- Rb2PbSnF6 (R3), S substituting for F (next to 1 Sn), 1 in 24: PBEsol (remark: doubtful) substitution energy 3.5 eV
- Sc$_{7}$P$_{3}$ (P6$_{3}$mc), $\mathrm{W_{Sc}}$ center (site 1 of 3), 1 in every 28 substituted: r2SCAN+SOC substitution energy 1.1 eV
- C15 ZrMo2 (Fd-3m), Nb substituting for Zr, 1 in 8: OFR2 (remark: doubtful: it includes the strain energy of another functional's geometry) substitution energy 0.6 eV
- Nb$_{5}$WC$_{3}$N$_{3}$ (P3m1), $\mathrm{O_{N}}$ center (site 2 of 3), 1 in every 12 substituted: HSE06 substitution energy -0.8 eV
- Zn$_{2}$BiSbO$_{6}$ (R$\bar{3}$), $\mathrm{Se_{O}}$ center, 1 in every 18 substituted: vdW-DF2 (remark: doubtful: it includes the strain energy of another functional's geometry) substitution energy 2.9 eV
- Ga3Al5P2As6 (R3m), Mg substituting for Al (site 4 of 5), 1 in 15: PET-OMAD-S (machine-learned potential) substitution energy 0.6 eV
- BaSr$_{2}$Ca$_{3}$ (P4/mmm), $\mathrm{Y_{Sr}}$ center, 1 in every 8 substituted: r2SCAN substitution energy 0.5 eV
- Ca$_{2}$PtSi (R3m), $\mathrm{Ir_{Pt}}$ center, 1 in every 7 substituted: LDA (remark: doubtful: it includes the strain energy of another functional's geometry) substitution energy 0.7 eV
- AgBC$_{4}$N$_{4}$ (P$\bar{4}$3m), $\mathrm{Ca_{Ag}}$ center, 1 in every 4 substituted: PBEsol substitution energy -2.5 eV
- L12 MnNi3 (Pm-3m), Cd substituting for Mn, 1 in 8: r2SCAN+rVV10 substitution energy 1.6 eV
- WPt$_{6}$In (P4/mmm), $\mathrm{Sn_{In}}$ center, 1 in every 4 substituted: PBEsol substitution energy 0.4 eV
- A15 Nb$_{3}$Ge (Pm$\bar{3}$n), Ge-site vanadium, 1 in every 8 substituted: SevenNet-l3i5 (machine-learned potential) substitution energy 1.0 eV
- 9M-BaIrO$_{3}$, $\mathrm{Co_{Ir}}$ center (site 2 of 4), 1 in every 6 substituted: r2SCAN+rVV10 (remark: doubtful: it includes the strain energy of another functional's geometry) substitution energy -1.7 eV
- Ba$_{2}$WO$_{5}$ (Pnma), $\mathrm{S_{O}}$ center (site 3 of 4), 1 in every 20 substituted: r2SCAN+D3(BJ)-ATM substitution energy 3.1 eV
- VNi$_{2}$Ga (I4/mmm), $\mathrm{W_{V}}$ center, 1 in every 8 substituted: MS-B86bl (remark: doubtful: it includes the strain energy of another functional's geometry) substitution energy 1.1 eV
- MnSb2Te4 (P-1), Cu substituting for Mn (site 2 of 2), 1 in 4: PBEsol (remark: not the ground state) substitution energy 0.0 eV
- Cu$_{2}$CdO$_{4}$ (I4$_{1}$/a), $\mathrm{Hg_{Cd}}$ center, 1 in every 4 substituted: PBEsol substitution energy 1.8 eV
- BaPdAuGe₂ (Cmme), Sr_Ba defect, on 1 of 6 sublattice sites: r2SCAN substitution energy -0.1 eV
- La$_{2}$Pd$_{3}$TiSn$_{4}$ (C222), $\mathrm{Bi_{Sn}}$ center (site 2 of 3), 1 in every 12 substituted: PBEsol substitution energy 0.7 eV
- Ca$_{2}$Nb$_{2}$O$_{7}$ (Fd$\bar{3}$m), $\mathrm{Rh_{Nb}}$ center, 1 in every 8 substituted: HSE06 (remark: doubtful: it includes the strain energy of another functional's geometry) substitution energy 8.9 eV
- Bi$_{3}$Se$_{4}$ (R$\bar{3}$m), $\mathrm{Ti_{Bi}}$ center (site 1 of 2), 1 in every 12 substituted: rVV10 substitution energy -0.8 eV
- Ba4SiCl4 (C2/m), La substituting for Ba (next to 4 Cl and 2 Si), 1 in 12: r2SCAN (remark: doubtful) substitution energy 0.4 eV
- Y$_{2}$ZnAl (Fm$\bar{3}$m), $\mathrm{Ag_{Zn}}$ center, 1 in every 8 substituted: PBEsol substitution energy 0.1 eV
- TaNbMoP$_{3}$ (Amm2), $\mathrm{Hf_{Nb}}$ center, 1 in every 5 substituted: BEEF-vdW (remark: doubtful: it includes the strain energy of another functional's geometry) substitution energy -0.3 eV